First-principles data

Crystal  Space group  Functional  Formation energy [eV atom⁻¹]
orthorhombic Li₃SnC₂ (lithium tin carbide)  Imm2  DFT (PBE)  0.4